Simulation summary

Formula	Space group	System	measured	Theory	Remark	Result
BaSr3Zr2O8	Amm2	-	-	DFT-r2SCAN	doubtful	hole mass (harmonic mean over directions) 1.700 m_e
B4N3P(11-20)	P3m1	4.0 Å thick	-	DFT-PBEsol	-	surface energy 1.10 J/m2
ordered PtGe0.25Si0.75	Pmc21	neutral N interstitial defect, 32-atom cell, chemical potentials of the pure elements	-	LAK	doubtful: it includes the strain energy of another functional's geometry	defect formation energy 2.06 eV
half-Heusler YPtSb(110)	-	4.6 Å thick	-	DFT-r2SCAN	-	surface energy 1.18 J/m2
Bi2Sb4Se2Te7	P1	-	-	PBE+D3	-	computed gap between filled and empty levels 0.075 eV
TaNb2CN2	P-6m2	Mo substituting for Nb, 1 in 8	-	DFT-PBEsol	-	substitution energy 0.40 eV
ordered Zr0.75Hf0.25O2	Amm2	-	-	DFT-PBE	-	lattice constant a 3.615 Å; lattice constant b 7.226 Å; lattice constant c 10.54 Å
K	Im-3m	(111) surface, 12.2 Å film	K (Im-3m): mean surface energy = 0.12 J/m²	PET-OMAD-S (machine-learned potential)	-	surface energy 0.11 J/m2
tantalum niobium vanadium oxide (Ta2NbVO10)	Pm	-	-	DFT-PBEsol	-	lattice constant a 5.580 Å; lattice constant b 3.494 Å; lattice constant c 11.87 Å
titanium tin oxide (TiSnO4)	I-4m2	-	-	rigid-ion Morse (force field)	-	volume 12.3 Å³/atom
Hf2TiWSi8	C222	neutral Si vacancy (next to 3 Hf, 9 Si, 1 Ti and 1 W), 24-atom cell, from the pure elements	-	DFT-PBE	-	defect formation energy 1.90 eV
tantalum niobium oxide (Ta5NbO15)	P1	-	-	SevenNet-0+D3(BJ) (machine-learned potential)	-	energy of formation -2.76 eV/atom
Ga2AlAs3	P3m1	(11-20) surface, 4.1 Å film	-	DFT (LDA)	-	electron affinity 3.73 eV
CaNiPI	R3m	nanosheet, 2-layer slab	-	DFT (LDA)	doubtful	work function 5.60 eV
CsICl2	R-3m	Te dopant on an I site, substituted fraction x = 1/8	-	RPBE	doubtful: it includes the strain energy of another functional's geometry	substitution energy 0.88 eV
ordered Hf0.25Ti0.75Si	Pm	Ge dopant on a Si site (site 4 of 4), dopant: Ge, 12.5%	-	rev-vdW-DF2	-	density of states within about 0.4 eV of the Fermi level 0.400 states/eV per atom
W3Ag2	Fmmm	-	-	EAM (force field)	-	lowest optical phonon at the zone centre (negative if imaginary) 29.86 cm⁻¹
CoPtNi intermetallic	P3m1	-	-	PET-OMat-S (machine-learned potential)	-	bulk modulus 208 GPa
CoNiCu intermetallic	Imm2	(010) slab, 5.3 Å thick	-	DFT-PBE	doubtful: it includes the strain energy of another functional's geometry	surface energy 2.45 J/m2
CoCu	P-6m2	(11-20) surface, 3.7 Å film	-	DFT-PBEsol	-	density of states within about 0.2 eV of the Fermi level 1.081 states/eV per atom; spin polarisation near the Fermi level -70.41 %; largest spin moment on one atom 1.933 μB
Pb6SeS5(010)	C2/m	19.2 Å thick	-	DFT-HSE06	-	computed band gap 0.78 eV
VCrP2Se8	P1	neutral Se vacancy (site 2 of 4), 36-atom cell, chemical potentials of the pure elements	-	PET-OMat-S (machine-learned potential)	doubtful: it includes the strain energy of another functional's geometry	defect formation energy 1.44 eV
InAlNSb	R3m	(11-20) surface, 3.8 Å film	-	DFT (LDA)	-	ionization energy 5.43 eV
TiRuNiAl intermetallic	P4mm	(110) slab, 10.7 Å thick	-	DFT-r2SCAN	-	density of states within about 0.2 eV of the Fermi level 0.410 states/eV per atom
tantalum tungsten sulfide (Ta2WS6)	-	nanosheet	-	DFT-HSE06	doubtful: this k-mesh is coarse for a metal	work function 6.19 eV
Ni2GeSi	Pmm2	-	-	DFT-PBEsol	-	lowest optical phonon at the zone centre (negative if imaginary) 147.4 cm⁻¹
Ga3Te2Se	Cm	nanosheet, 2-layer slab	-	PBEsol+D3(BJ)	-	ionization energy 5.07 eV
Zr3NbB8	P6/mmm	-	Zr0.75Nb0.25B2 (alloy, P6/mmm): band gap = 0 eV (a metal, no gap)	DFT-PBE	-	computed band gap 0.00 eV
gallium aluminum nitride (GaAl5N6)	R3	Mg dopant on an Al site (site 3 of 3), substituted fraction x = 1/20	-	DFT-r2SCAN	doubtful: it includes the strain energy of another functional's geometry	substitution energy 3.68 eV
NaH4AsO5	P21/m	-	-	DFT-PBEsol	-	mean distance from As to its 4 nearest neighbours 1.718 Å
LaAlO3	I4/mcm	(100) surface, 5.4 Å film	-	DFT (LDA)	-	electron affinity 2.39 eV
AuAgIn	F-43m	neutral Ag vacancy, 24-atom cell	-	DFT-PBEsol	-	mean outward shift of the defect site's first shell of neighbours -0.046 Å; largest shift of a host atom 0.046 Å